First-principles data

Formula, Symmetry, Method, Average DOS within approximately ±0.2 eV of the Fermi level [states/eV per atom]
SnSi4Ge5, "R3m, #160", DFT-PBE, 0.064